At the GGA-PBEsol level, barium copper tungsten oxide (Ba₂CuWO₆) in I4/mmm shows a magnetic moment per atom of 0.09 μ_B/atom.
At the PET-OMat-S+D3(BJ) (machine-learned potential) level, Ti2Zr2S7Se in P3m1 shows a V/N of 20.3 Å^3/atom.
At the MACE-MPA-0 (machine-learned potential) level, Y₄Hf₂As₅P in Cm (uniaxial strain ∥ [010]: -2.4%) shows a V/N of 22.2 Å^3/atom.
According to HSE06 hybrid DFT, NiSbSn in R3̄m (biaxially strained by -1.5% in the (0001) plane) has an average DOS within approximately ±0.2 eV of the Fermi level of 0.420 states/eV per atom.
At the mBEEF level, barium bismuth sulfide (Ba₄Bi₂S) in I4/mmm shows an effective mass of electrons of 0.14 m0.
According to PET-OMat-S (machine-learned potential), ZrNi2Cu3 in P6/mmm has a ΔE_f of -0.18 eV atom⁻¹.
At the GGA-PBEsol level, the Fe-Pt-Ni compound FePt₂Ni₆ in C2/m shows an average DOS within approximately ±0.2 eV of the Fermi level of 1.185 states/eV per atom, a degree of spin polarisation around E_F of -53.48 % and a maximum site-projected spin moment of 2.870 μB.
According to r²SCAN+SOC, Lu2AsBi in P4/nmm has a V/N of 30.0 Å^3/atom.
At the HSE06 hybrid DFT level, CaPb₂Te₂Se in Immm shows a computed minimum direct band gap of 1.664 eV.
At the r2SCAN meta-GGA level, the Cu-In-Sn compound Cu₆InSn in P6̄m2 (biaxially strained by +1.5% in the (0001) plane) shows a strain component in the direction normal to (0001) of -1.209 %.
At the r2SCAN meta-GGA level, the Au-Li compound Au₃Li₄ in Immm shows a V/N of 14.9 Å^3/atom.
At the SevenNet-l3i5 (machine-learned potential) level, the Nb-W-Co compound Nb₅W₄Co in P4/mmm (remark: not the ground state) shows an elastic stiffness c44 of 49.49 GPa, a Voigt-Reuss-Hill Poisson ratio ν_VRH of 0.404, a longitudinal sound velocity v_l (polycrystalline) of 4.831 km/s, a S-wave velocity of the polycrystalline material of 1.942 km/s and a Θ_D (elastic) of 256.1 K.
At the HSE06 hybrid DFT level, HfCr4Al3 in P4/mmm (remark: doubtful: it relaxed to a cell whose proportions differ from the given one's by over 8%) shows a V/N of 15.7 Å^3/atom.
At the mBJ level, MgMnMo2O8 in P2 shows a magnetic moment per atom of 0.42 μ_B/atom.
At the r2SCAN meta-GGA level, CdAl4Se7 in C2/c shows a ΔE_f of -0.92 eV atom⁻¹.
According to HSE06+D3(BJ), C₁₈H₁₀F₃NO₆S₄ in P1̄ (at a pressure of 1 GPa) (remark: doubtful: the cell isn't fully relaxed) has a lowest Γ-point phonon frequency excluding acoustic modes (imaginary reported as negative) of 26.90 cm-1.
According to r2SCAN meta-GGA, gallium aluminum nitride (GaAl₄N₅) in Imm2 has a S-wave velocity of the polycrystalline material of 5.771 km/s and a Θ_D (elastic) of 867.6 K.
At the HSE06 hybrid DFT level, Zr₃Mo₂C₂N₃ in R3m (at a pressure of 5 GPa) shows a V/N of 11.3 Å^3/atom.
At the SevenNet-0 (machine-learned potential) level, strontium yttrium ruthenium oxide (Sr₂YRuO₆) in P4/mmm shows a ΔE_f of -2.26 eV atom⁻¹.
According to SevenNet-0 (machine-learned potential), titanium manganese cobalt silicide (TiMnCo₄Si₂) in P4/nmm (remark: without LO-TO splitting) has a maximum zone-center phonon frequency (no LO-TO splitting) of 343 cm-1.
At the PET-OMat-S (machine-learned potential) level, PbGe₂Te₃ in P2₁/m shows a V/N of 31.5 Å^3/atom.
At the PBEsol+DMFT level, lanthanum nickel oxide (LaNiO₃) in R3̄c (uniaxial strain ∥ [11̄00]: -1.2%) (remark: doubtful: the cells may differ in a second way, such as a distortion that only some of them made, so their differences needn't come from the stated change) shows a quasiparticle mass enhancement factor m*/m_b of 2.638.
At the GGA-PBEsol level, strontium molybdenum sulfide (Sr₃MoS₆) in C2/m shows an average DOS within approximately ±0.2 eV of the Fermi level of 0.242 states/eV per atom.
At the PBEsol+D3(BJ) level, LaFBr₂ in P6₃/mmc (remark: doubtful: it relaxed to a cell whose proportions differ from the given one's by over 8%) shows a V/N of 24.3 Å^3/atom.